Q: What does r2SCAN give for an In atom (bonded to 4 O and 2 H; to 5 O without the defect; 1.86 Å from the defect) at an O vacancy holding two H (charge 0; as two H on metals; the missing O was bonded to 3 In; nearest metals In at 2.0 Å, In at 2.2 Å, In at 2.3 Å, Ga at 3.0 Å and Zn at 3.1 Å) in amorphous In-Ga-Zn oxide (In:Ga:Zn = 4:2:3) (remark: such values missed their lab check, which had only other elements; a learned potential made the glass; the sign means little, as η is near 1)?
A: The C_Q(¹¹⁵In) is 127 MHz and the asymmetry parameter η of the electric field gradient tensor is 0.97.

Q: What does HSE06 on r2SCAN geometries give for an In atom (bonded to 5 O and 1 H; to 6 O without the defect; 2.19 Å from the defect) at an O vacancy holding two H (charge +2; as one H on metal and a hydroxyl; the missing O was bonded to 2 In and 2 Zn; nearest metals In at 2.0 Å, In at 2.2 Å, Zn at 2.2 Å, Zn at 2.3 Å and Ga at 3.4 Å) in a-InGaZnO4 at a low density of 5.24 g/cm³ (remark: such values missed their lab check, which had only other elements; a learned potential made the glass; the sign means little, as η is near 1)?
A: The C_Q(¹¹⁵In) is 272 MHz.

Task: estimate the r2SCAN result for an In atom (bonded to 5 O; 3.97 Å from the defect) at an O vacancy holding one H (charge -1; as H on metal; the missing O was bonded to 3 In and 1 Ga; nearest metals Ga at 1.4 Å, In at 2.0 Å, In at 2.5 Å, In at 3.6 Å and Ga at 3.9 Å) in a-InGaZnO (In:Ga:Zn = 3:1:1) (remark: such values missed their lab check, which had only other elements; a learned potential made the glass; metals trap two of the electrons, and in HSE06 such forms are almost never as stable as charge +1).
Answer: C_Q(¹¹⁵In) 153 MHz and asymmetry parameter η of the electric field gradient tensor 0.08

Q: What does LAK on r2SCAN geometries give for an In atom (bonded to 6 O; 2.67 Å from the defect) at interstitial H (charge +1; as a hydroxyl; nearest metals Ga at 2.3 Å, Zn at 2.5 Å, In at 2.7 Å, Ga at 2.7 Å and Zn at 2.8 Å) in a-InGaZnO (In:Ga:Zn = 2:1:1) (remark: such values missed their lab check, which had only other elements; a learned potential made the glass)?
A: The C_Q(¹¹⁵In) is -162 MHz.

Task: estimate the LAK on r2SCAN geometries result for an In atom (bonded to 6 O; to 5 O without the defect; 2.81 Å from the defect) at interstitial H (charge -1; as a hydroxyl; nearest metals In at 2.6 Å, In at 2.6 Å, In at 2.7 Å, Ga at 2.8 Å and In at 2.8 Å) in a-InGaZnO (In:Ga:Zn = 2:2:1) (remark: such values missed their lab check, which had only other elements; a learned potential made the glass; it may ionize in a larger cell; metals trap two of the electrons, and in HSE06 such forms are almost never as stable as charge +1; the sign means little, as η is near 1).
Answer: C_Q(¹¹⁵In) 228 MHz

Q: What does HSE06 on r2SCAN geometries give for an In atom (bonded to 6 O at 2.14 to 2.25 Å) in amorphous In-Ga-Zn oxide (In:Ga:Zn = 10:1:1) (defect-free, quenched sample 4) (remark: such values missed their lab check, which had only other elements; a learned potential made the glass)?
A: The C_Q(¹¹⁵In) is 152 MHz.

Q: What does HSE06 on r2SCAN geometries give for an In atom (bonded to 5 O at 2.04 to 2.34 Å) in amorphous In-Zn-O with In:Zn = 1:1 (defect-free, melt-quenched sample 3) (remark: such values missed their lab check, which had only other elements; a learned potential made the glass)?
A: The C_Q(¹¹⁵In) is -303 MHz.

Q: What does r2SCAN give for an In atom (bonded to 6 O at 2.08 to 2.46 Å) in a-InGaZnO (In:Ga:Zn = 5:1:6) (defect-free, melt-quenched sample 4) (remark: such values missed their lab check, which had only other elements; a learned potential made the glass)?
A: The C_Q(¹¹⁵In) is -164 MHz and the asymmetry parameter η of the electric field gradient tensor is 0.53.

Task: estimate the HSE06 on r2SCAN geometries result for an In atom (bonded to 5 O; 2.70 Å from the defect) at interstitial H (charge +1; as a hydroxyl; nearest metals Zn at 2.4 Å, In at 2.7 Å, In at 2.7 Å, In at 2.7 Å and Ga at 3.4 Å) in a-InGaZnO (In:Ga:Zn = 3:1:2) (remark: such values missed their lab check, which had only other elements; a learned potential made the glass).
Answer: C_Q(¹¹⁵In) 162 MHz

Task: estimate the r2SCAN result for an In atom (bonded to 6 O; to 5 O without the defect; 3.31 Å from the defect) at interstitial H (charge -1; as H on metal; nearest metals In at 1.8 Å, In at 2.1 Å, Zn at 2.3 Å, In at 3.2 Å and In at 3.3 Å) in a-InGaZnO (In:Ga:Zn = 5:1:3) (remark: such values missed their lab check, which had only other elements; a learned potential made the glass; usually not the lowest form at this charge; includes a lasting rearrangement of the glass).
Answer: C_Q(¹¹⁵In) 182 MHz and asymmetry parameter η of the electric field gradient tensor 0.15

Q: What does HSE06 on r2SCAN geometries give for an In atom (neighbours O at 2.14, 2.18, 2.18, 2.24 and 2.36 Å; H at 1.89 Å; nearest metal Zn at 3.14 Å; 1.89 Å from the defect) at interstitial H (charge -1; as H on metal; nearest metals In at 1.9 Å, Zn at 2.0 Å, In at 2.0 Å, Ga at 3.2 Å and In at 3.5 Å) in a-InGaZnO (In:Ga:Zn = 4:1:1) (remark: such values missed their lab check, which had only other elements; a learned potential made the glass; usually not the lowest form at this charge)?
A: The C_Q(¹¹⁵In) is -194 MHz and the asymmetry parameter η of the electric field gradient tensor is 0.83.

Q: What does r2SCAN give for an In atom (bonded to 5 O at 2.02 to 2.26 Å) in amorphous In-Ga oxide (In:Ga = 2:1) (defect-free, quenched sample 1) (remark: such values missed their lab check, which had only other elements; a learned potential made the glass)?
A: The C_Q(¹¹⁵In) is 121 MHz and the asymmetry parameter η of the electric field gradient tensor is 0.69.